First-principles data

crystal	space group	case	method	remark	result
InGa3Al2As2Sb4	C2	-	MACE-MPA-0 (machine-learned potential)	-	bulk modulus B 48 GPa
VInB2O6	R-3	Pb replacing vanadium, substituted fraction x = 1/4	revPBE	doubtful: it includes the strain energy of another functional's geometry	substitutional energy 3.70 eV